MoMn in Cmmm, (010) surface, 6.4 Å film; PBEsol (remark: doubtful); density of states within about 0.2 eV of the Fermi level 1.262 states/eV per atom; spin polarisation near the Fermi level 17.10 %; largest spin moment on one atom 2.017 μB
(110) LaO surface in Fm-3m, No. 225, d<sub>slab</sub> = 5.4 Å; PBE+D3; work function 2.40 eV
zinc-blende SiGe in F-43m, (110) surface, 7.9 Å film, hydrogen-capped; PBE0@PBE; calculated band gap 2.49 eV; vs lab value: Si0.5Ge0.5 (alloy, amorphous): optical gap 1.45 eV (film, hydrogenated a-Si,Ge:H, about 50 at.% Ge, glow discharge, Tauc plot)
(10-10) K<sub>2</sub>HgAs surface in P6<sub>3</sub>/mmc, No. 194, d<sub>slab</sub> = 13.5 Å; PET-MAD-S 1.6 (machine-learned potential); surface energy 0.12 J/m²